First-principles data

Within r²SCAN, an In atom (neighbours O at 2.07, 2.07, 2.15, 2.16 and 2.29 Å; nearest metal Ga at 2.91 Å; 2.43 Å from the defect) at an O vacancy (charge +1; the missing O was bonded to 3 In; nearest metals In at 2.1 Å, In at 2.3 Å, In at 2.4 Å, Ga at 3.6 Å and Zn at 3.7 Å) in a-InGaZnO4 at a low density of 5.53 g/cm³ (remark: a learned potential made the glass; this form is never the stable one in HSE06) is found to have a net s spin on the atom (in its PAW sphere) of 0.004 electrons, a net p spin on the atom (in its PAW sphere) of 0.002 electrons and a net d spin on the atom (in its PAW sphere) of 0.002 electrons.